Formula; Symmetry; Functional; Energy width ΔE of the hyperbolic window [eV]; Average interband ε₂ between 800 and 2500 nm
Ca3Zn8; Immm; r²SCAN; 0.00; 35
Ir2PdZn8; Immm; r²SCAN; 0.00; 36
SrRh4P2; P42/mnm; r²SCAN; 0.00; 35
Sc3HfNi8; R3m; r²SCAN; 0.00; 56
CoS; P4/nmm; r2SCAN+rVV10; 1.06; 9.2
Pt3Zn8; C2/m; r²SCAN; 0.00; 38
NiPdZn6; P4/mmm; r²SCAN; 0.00; 11
YPdPtIn; P-3m1; r²SCAN; 0.00; 34
LaPtGa4; Cmcm; r²SCAN; 0.00; 46
Ta6Mo5Pd; Immm; r²SCAN; 0.00; 58
Ca2Pt2ZnIn3; Cm; r²SCAN; 0.00; 27
Zr3Co3Zn; Cmcm; r²SCAN; 0.00; 46